DFT results

Compound & Symmetry & Case & Theory & Result \\
\hline
BaAl5 & P6/mmm & on the lattice of BaGa5 & PBEsol & mean distance to the nearest neighbour 2.824 Å; mean distance from the Al site to its first shell of neighbours 2.847 Å \\
tetragonal LaAgF$_4$ & P4/mmm, tetragonal & - & BLYP & computed band gap 2.81 eV \\